First-principles data

Au2InO4 in I41/a, on the lattice of Cu2InO4 by DFT-r2SCAN -> mean nearest-neighbour distance 2.026 Å, average distance from the Au site to its 4 nearest neighbors 2.007 Å